formula, symmetry, system, experiment, method, remark, result
Fr2GeAs2, Ibam, -, -, HSE, -, calculated bandgap 1.26 eV
V5P3N, P6_3/mcm, "neutral vanadium vacancy (8-fold site), 36 atoms per supercell", -, r2SCAN+rVV10, -, DOS within ~0.4 eV of EF 0.747 states/eV per atom
PdCu4, C2/m, "(010) surface, 5.5 Å film", -, LDA, doubtful: it includes the strain energy of another functional's geometry, surface energy σ 1.98 J/m^2
MgSnZn2O4, Cm, "(010) surface, 5.0 Å film", -, HSE, -, calculated Eg^dir 3.037 eV
Mg2ZnNiO4, Cmmm, -, -, PBEsol+DMFT, not the ground state, maximum dynamically screened moment of a d shell in the paramagnetic state 1.881 Bohr magnetons; largest instantaneous d-shell magnetic moment 1.911 Bohr magnetons
Co2FeSi, Fm-3m, "Mg substituting for Si, 1 in 8", -, r²SCAN, -, "unit-cell parameter a 5.613 Å; doped-site bond distance d_avg, averaged over the 8 nearest neighbours 2.498 Å; ΔV_atom/V_atom 0.842 %"
Pt2RhSc, P4/mmm, "neutral Sc vacancy, 32 atoms per supercell", -, SOGGA11, -, DOS within ~0.4 eV of EF 0.903 states/eV per atom
InNi2U2 (100), P4/mbm, 3.7 Å thick, -, BEEF-vdW, doubtful, work function Φ 3.71 eV
ZnMgO2, P4/nmm, -, -, HSE, -, E_f -2.10 eV per atom
Cd8SeTe7, Pmm2, -, -, r²SCAN, doubtful, n(589 nm) 3.016; n(193 nm) 1.784; extinction coefficient k at 193 nm 2.223
ZrO2, Pca21, "Sb substituting for Zr, 1 in 16", -, TASK, -, total magnetic moment per cell 0.995 Bohr magnetons; highest spin magnetic moment among all atomic sites 0.327 Bohr magnetons
Al5Ni2Zr, I4/mmm, "W-on-Zr substitution, 1-in-5 replacement", -, HSE, -, substitutional energy 2.23 eV
fluorite-type Sn2Pt, -, "Lu-on-Pt substitution, 1-in-8 replacement", -, HSEsol, -, DOS within ~0.4 eV of EF 0.323 states/eV per atom
MgCd4Te5, R3m, "(11-20) surface, 6.9 Å film", -, PBEsol+D3, -, electron affinity (EA) 3.50 eV
PbCa2Br6, -, "S-on-Br substitution (next to 1 Ca and 2 Pb) in a sheet, 1-in-18 replacement", -, r²SCAN, -, substitutional energy 2.53 eV
VB2, -, "thin (10-11)-oriented layer, film thickness ~8 Å", -, HSE, -, work function Φ 4.47 eV
CsAgSiAs2, C2/m, "neutral Ag vacancy, 30-atom cell, from the pure elements", -, MS0, doubtful: it includes the strain energy of another functional's geometry, defect formation energy 0.90 eV
GaIn4PAs4 (010), Cm, 6.3 Å thick, -, r²SCAN, -, electron affinity (EA) 4.48 eV
CuPtCo, I4mm, -, -, HSE, -, net magnetization 0.81 μB per atom
Al3Co2Ti (110), P4/mmm, 4.0 Å thick, -, HSE, -, calculated bandgap 0.00 eV
delafossite CuFeO2, R-3m, -, "ordered moment = 4.4 μB (delafosite, for Fe)", r²SCAN, -, DOS within ~0.4 eV of EF 0.242 states/eV per atom; spin polarisation near the Fermi level -1.43 %; highest spin magnetic moment among all atomic sites 4.102 Bohr magnetons
MgSn2O3, Pmmn, "sheet, 1 layer", -, rVV10, -, electron affinity (EA) 2.86 eV
Ga4AlN3As2, P1, -, -, GGA-PBEsol, -, E_f -0.37 eV per atom
AuCaSrAsO6, Cm, -, -, MACE-MPA-0 (machine-learned potential), -, mean atomic volume 13.4 A^3/atom
Sr2CaPdAl3Ge2, Amm2, -, -, HSE, -, E_f -0.60 eV per atom
ilmenite-type ZnGeO3, R-3, "Nb-on-Zn substitution, 1-in-8 replacement", -, MACE-MPA-0 (machine-learned potential), -, substitutional energy -0.20 eV
Zn3Mg2S5 (100), Imm2, 5.8 Å thick, -, HISS, -, electron affinity (EA) 2.80 eV
As2PS6, P-31m, -, -, r2SCAN+D3(BJ), -, calculated bandgap 0.00 eV
AlTi8, I4/mmm, -, -, GGA-PBEsol, -, E_f -0.09 eV per atom
Sc8C3Se4O, R-3m, "neutral interstitial H atom, 32 atoms per supercell", -, r2SCAN+SOC, -, DOS within ~0.4 eV of EF 0.300 states/eV per atom
PdIrRu, P3m1, "neutral Ir vacancy (site 1 of 2), 54-atom cell, μi = μi(pure element)", -, r²SCAN, -, defect formation energy 2.18 eV
IrFe3, Fm-3m, -, -, mBEEF, -, DOS within ~0.4 eV of EF 0.561 states/eV per atom; spin polarisation near the Fermi level -19.78 %; highest spin magnetic moment among all atomic sites 3.005 Bohr magnetons